{"formula": "Si at the Σ5 (310)[001] symmetric tilt grain boundary in fcc Cu", "case": "substituting for Cu, 2.47 solute atoms per nm²", "xc": "r2SCAN + Landauer transport", "remark": "this method missed its lab check on pure metals' clean boundaries; may not be converged", "excess specific resistance relative to the clean boundary [fΩ m²]": 0.113, "RA [fΩ m²]": 0.266, "mean reflection coefficient for electrons [%]": 23.3, "areal Landauer conductance [×10¹⁵ S/m²]": 0.8776}
{"formula": "C atom occupying a grain-boundary interstice in hcp Ru, asymmetric 70° boundary, (10 -6 -4 1)/(8 -6 -2 -9)", "case": "rank 29 among 94 sites, lowest MLIP energy first, solute density 0.99 nm⁻²", "xc": "LAK + Landauer transport", "remark": "the same calculation in r2SCAN missed its lab check on pure metals' clean boundaries", "excess specific resistance relative to the clean boundary [fΩ m²]": 0.098, "RA [fΩ m²]": 0.863, "R̄ (incident from (10 -6 -4 1) grain) [%]": 55.0, "R̄ (incident from (8 -6 -2 -9) grain) [%]": 60.4, "areal Landauer conductance [×10¹⁵ S/m²]": 0.6684}
{"formula": "Ni on the Al site at the Σ3 (111)[1-10] symmetric tilt grain boundary of CsCl-type NiAl", "case": "solute coverage 3.52 atoms/nm²", "xc": "PBEsol + Landauer transport", "remark": "the same calculation in r2SCAN missed its lab check on pure metals' clean boundaries; may not be converged", "excess specific resistance relative to the clean boundary [fΩ m²]": 0.354, "RA [fΩ m²]": 1.03, "mean reflection coefficient for electrons [%]": 52.8, "areal Landauer conductance [×10¹⁵ S/m²]": 0.5112}
{"formula": "C interstitial at the asymmetric Σ27 (1 -4 1)/(-11 -4 5) grain boundary in bcc Mo (θ = 35.4°)", "case": "rank 1 among 67 sites, lowest MLIP energy first, solute density 0.79 nm⁻²", "xc": "LAK + Landauer transport", "remark": "the same calculation in r2SCAN missed its lab check on pure metals' clean boundaries; the solute changed the boundary's structure", "excess specific resistance relative to the clean boundary [fΩ m²]": 0.016, "RA [fΩ m²]": 1.01, "R̄ (incident from (1 -4 1) grain) [%]": 54.8, "R̄ (incident from (-11 -4 5) grain) [%]": 53.9, "areal Landauer conductance [×10¹⁵ S/m²]": 0.5366}
{"formula": "H at the Σ3 (112)[1-10] symmetric tilt grain boundary in fcc Rh", "case": "interstitial, 2.83 solute atoms per nm²", "xc": "LAK + Landauer transport", "remark": "the same calculation in r2SCAN missed its lab check on pure metals' clean boundaries; may not be converged", "excess specific resistance relative to the clean boundary [fΩ m²]": 0, "RA [fΩ m²]": 0.347, "mean reflection coefficient for electrons [%]": 44.7, "areal Landauer conductance [×10¹⁵ S/m²]": 1.287}
{"formula": "Ta substituting for Al at the Σ3 (112)[1-10] symmetric tilt grain boundary in CsCl-type RuAl", "case": "2.29 solute atoms per nm²", "xc": "r2SCAN + Landauer transport", "remark": "this method missed its lab check on pure metals' clean boundaries; may not be converged", "excess specific resistance relative to the clean boundary [fΩ m²]": 0.079, "RA [fΩ m²]": 0.734, "mean reflection coefficient for electrons [%]": 50.1, "areal Landauer conductance [×10¹⁵ S/m²]": 0.6826}
{"formula": "P substituting for Sc at the Σ5 (210)[001] symmetric tilt grain boundary in L12 Al3Sc", "case": "2.68 solute atoms per nm²", "xc": "LAK + Landauer transport", "remark": "the same calculation in r2SCAN missed its lab check on pure metals' clean boundaries; may not be converged", "excess specific resistance relative to the clean boundary [fΩ m²]": 0.37, "RA [fΩ m²]": 1.93, "mean reflection coefficient for electrons [%]": 52.6, "areal Landauer conductance [×10¹⁵ S/m²]": 0.2720}
{"formula": "interstitial carbon impurity at the [010]-axis (101) symmetric tilt boundary in θ-CuAl2", "case": "solute coverage 1.08 atoms/nm²", "xc": "PBEsol + Landauer transport", "remark": "the same calculation in r2SCAN missed its lab check on pure metals' clean boundaries; a lower structure of the clean boundary exists", "excess specific resistance relative to the clean boundary [fΩ m²]": 0.024, "RA [fΩ m²]": 0.663, "mean reflection coefficient for electrons [%]": 40.1, "areal Landauer conductance [×10¹⁵ S/m²]": 0.6054}
{"formula": "Σ11 (113) symmetric tilt grain boundary about the [1-10] axis in fluorite CoSi2, with Mg substituting for Co", "case": "solute coverage 2.13 atoms/nm²", "xc": "r2SCAN + Landauer transport", "remark": "this method missed its lab check on pure metals' clean boundaries; may not be converged", "excess specific resistance relative to the clean boundary [fΩ m²]": -0.29, "RA [fΩ m²]": 1.70, "mean reflection coefficient for electrons [%]": 57.6, "areal Landauer conductance [×10¹⁵ S/m²]": 0.3396}
{"formula": "O at the asymmetric 52.2° grain boundary (3 -4 0)/(2 -11 10) (Σ75) in fcc Ir", "case": "lowest arrangement found, 5.41 solute atoms per nm²", "xc": "LAK + Landauer transport", "remark": "the same calculation in r2SCAN missed its lab check on pure metals' clean boundaries; the solute changed the boundary's structure; a lower structure may exist", "excess specific resistance relative to the clean boundary [fΩ m²]": 0.146, "RA [fΩ m²]": 0.762, "R̄ (incident from (3 -4 0) grain) [%]": 60.6, "R̄ (incident from (2 -11 10) grain) [%]": 59.9, "areal Landauer conductance [×10¹⁵ S/m²]": 0.7909}
{"formula": "N_i at the (101) twin boundary in TiSi2 (C54)", "case": "1.24 solutes/nm², a < b < c setting", "xc": "r2SCAN + Landauer transport", "remark": "this method missed its lab check on pure metals' clean boundaries; may not be converged", "excess specific resistance relative to the clean boundary [fΩ m²]": 0.215, "RA [fΩ m²]": 1.20, "mean reflection coefficient for electrons [%]": 43.5, "areal Landauer conductance [×10¹⁵ S/m²]": 0.3636}
{"formula": "interstitial B at the (110) twin boundary in MnP-type NiSi", "case": "2.94 solute atoms per nm²", "xc": "r2SCAN + Landauer transport", "remark": "this method missed its lab check on pure metals' clean boundaries; may not be converged", "excess specific resistance relative to the clean boundary [fΩ m²]": -0.1, "RA [fΩ m²]": 1.07, "mean reflection coefficient for electrons [%]": 39.4, "areal Landauer conductance [×10¹⁵ S/m²]": 0.3668}
{"formula": "symmetric [1-10] tilt grain boundary on the (112) plane of C11b MoSi2 containing S in place of Si", "case": "solute coverage 4.89 atoms/nm²", "xc": "PBEsol + Landauer transport", "remark": "the same calculation in r2SCAN missed its lab check on pure metals' clean boundaries; may not be converged; sensitive to the cell, as the crystal has few channels", "excess specific resistance relative to the clean boundary [fΩ m²]": -3.8, "RA [fΩ m²]": 9.87, "mean reflection coefficient for electrons [%]": 58.8, "areal Landauer conductance [×10¹⁵ S/m²]": 0.05955}